| Formula | Space group | Case | Functional | Remark | Result |
|---|---|---|---|---|---|
| CaSr2Br6 | No. 12 | -0.75% uniaxial strain along [001] | PET-OMAD-S+D3(BJ) (machine-learned potential) | - | mean atomic volume 31 A^3/atom |
| Bi5SiS4 | No. 87 | - | rMS-RPBEl | - | calculated bandgap 0.0 eV |
| InSbSTe2 | No. 44 | - | DFT-r2SCAN | doubtful: it relaxed to a cell whose proportions differ from the given one's by over 8% | heat of formation -0.1 eV per atom |
| Ni2Ag2In5Bi | P3m1 | +3% biaxial strain in the (0001) plane, other dimensions held | AM05 | - | density of electronic states g(E) within roughly 0.2 eV on either side of the Fermi level 0.500 states/eV per atom |
| Cu2CoSn | F-43m | - | SevenNet-0 (machine-learned potential) | - | minimum optical phonon frequency ω_min at the Γ point (imaginary modes negative) 110.5 cm^-1 |
| FeBiO3 | No. 99 | - | DSH | doubtful: the step to a band edge, which was taken from another method's bands, may not hold here | calculated bandgap 3.6 eV |
| Ta2O5 | No. 139 | - | DFT (LDA) | doubtful: it includes the strain energy of another functional's geometry | energy relative to the Cmmm phase 192.2 meV per atom |
| C18H18Br2N2O2 | No. 2 | - | GW (G0W0@PBEsol) | - | calculated bandgap 5.5 eV |
| NbWCN | P3m1 | at 12 GPa | SevenNet-0 (machine-learned potential) | - | mean atomic volume 11 A^3/atom |
| NbScF8 | No. 38 | - | HSE06+D3 | - | mean atomic volume 12 A^3/atom |
| SrPbO3 | R-3c | - | DFT-PBEsol | doubtful | direction-averaged hole mass m_h (harmonic mean) 1.230 mₑ |
| Pb6SiSe8 | F-43m | - | DFT-HSE06 | - | heat of formation -0.4 eV per atom |